How well do first-principles methods describe KFeF4 (Cmcm)?

### Néel temperature
| source | value | notes |
|---|---|---|
| r²SCAN linear response, Monte Carlo | 193 K | calculated |
| r²SCAN+U | 151 K | calculated |
| r²SCAN+U fit to orders, Monte Carlo | 152 K | calculated |
| expt. | 137 K | - |